formula  functional  remark  transition-state Co–H bond length for the bond being broken [Å]  imaginary frequency of the transition state (magnitude, rigid slab) [cm-1]  Bader charge on the adsorbate in the transition state (net) [e]  ZPE correction to E_a,fwd [eV]
elementary step CoH(PF3)* → Co(PF3)* + H* at the Al/Co-terminated (110) surface of CoAl  rev-vdW-DF2  the program warned about an electronic state  2.36  486  -0.81  -0.04